crystal; space group; case; functional; remark; result
a free-standing (11-20) film of 10 cation layers cut from wurtzite (P63mc) ZnO; -; with 1 × (O added as a peroxide) on each face per 29 Å² cell; r²SCAN+rVV10; "not checked against measurements; rough"; triplet energy relative to the singlet 2.5 eV
bixbyite In2O3; Ia-3; Al on In's site next to interstitial H, charge +1, on the In site with 6 O at 2.18 Å, atom: In with 6 O at 2.10 to 2.62 Å, 3.4 Å from the defect; r2SCAN meta-GGA; -; "QTAIM atomic charge of In in the ground state 1.91 e; change in In Bader charge relative to the perfect crystal -0.02 e"